Simulation summary

Zn at the Σ27 (115)[1-10] symmetric tilt grain boundary in fcc Cu, substituting for Cu 1.4 Å from the boundary plane, one solute atom per 1.00 nm² by r2SCAN meta-GGA (remark: this method missed its lab check) -> segregation energy relative to a substitutional site in bulk Cu (negative = favorable segregation) 0.01 eV